With r²SCAN+DMFT at 600 K with a fixed double counting, we obtain for Zr2VMn3 (space group P63/mmc) (double counting: fixed, bands: r2scan, kelvin: 600) a magnetic ions' share of the states at the poorer edge of the gap by DMFT, taken as 0 if there is no gap or a wide band sets it of 0.00 %.
With r2SCAN meta-GGA, we obtain for a Cu2 Ir1 Re2 Rh1 S8(100) slab (space group No. 82) a work function of 4.88 eV.